Computed values

α-quartz SiO2(10-10) with 7.6 vicinal silanols per 100 Å², etch step (*O)3Si(OH) + HCl(g) → (*O)2SiCl(OH) + *OH (HCl breaking the Si-O back bond), periodic slab with a lateral area of 1.31 nm² | rev-vdW-DF2//r2SCAN+rVV10 (remark: r2SCAN+rVV10 missed its lab check on barriers) | barrier height ΔE‡ above the adsorbed pre-reaction complex 2.05 eV | saddle-point energy relative to the separated-reactant asymptote 1.67 eV | activation energy of the reverse reaction 0.59 eV
H-terminated Ge(001)-(2×1) except at the reaction site, reaction GeCl3* + H* → GeCl2* + HCl(g) (elimination from an adsorbed fragment; the group's Cl leaves with the other site's H) at neighbouring atoms of two dimers in one row (Ge-GeCl3 and Ge-H), 2.56 nm² slab cell | rev-vdW-DF2//r2SCAN+rVV10 (remark: not checked against measurements; its electronic state is in doubt) | E_act 1.68 eV